Computed values

With HSE06+D3(BJ), we obtain for a sheet of Ti2VSe6 in C2/m (1 layer) a work function φ of 6.02 eV.
With DFT (PBEsol), we obtain for the (10-10) facet of Sc3Pt4In in R-3m, no. 166 (thickness t = 6.6 Å) a work function φ of 3.71 eV.
With optB88-vdW, we obtain for the (110) surface of TiNbC2 in P4/mmm (4.4 Å film) (remark: doubtful) a work function φ of 3.89 eV.
Calculations on the (101) facet of CrNi4 in I4/m, no. 87 (thickness t = 8.7 Å) with DFT (PBEsol) yield a work function φ of 4.78 eV.